Relaxed structures from a DFT study of the gas-phase protolysis WHCp2Cl + HCl → WCp2Cl2 + H2

They can include metastable forms and fragments. Learned potentials proposed many of the starting structures.

The reactants' complex (10 C, 2 Cl, 12 H and 1 W atoms, singlet), relaxed in ωB97X-D3(BJ):
25
pbc="F F F"
W -0.151 -0.059 -0.005
C 0.848 0.929 -1.903
H 0.249 1.445 -2.65
C 1.396 1.537 -0.755
H 1.322 2.594 -0.509
C 2.02 0.52 0.035
H 2.588 0.682 0.949
C 1.858 -0.721 -0.674
H 2.304 -1.672 -0.396
C 1.095 -0.474 -1.871
H 0.838 -1.189 -2.649
C -2.035 -1.077 1.009
H -3.042 -0.864 0.657
C -1.166 -2.058 0.456
H -1.435 -2.81 -0.283
C 0.086 -1.933 1.16
H 0.934 -2.604 1.06
C -0.015 -0.843 2.092
H 0.735 -0.527 2.814
C -1.35 -0.331 1.989
H -1.76 0.503 2.555
Cl -2.069 0.714 -1.353
H -0.422 1.434 0.728
Cl -1.192 4.018 -1.237
H -1.638 2.785 -1.221
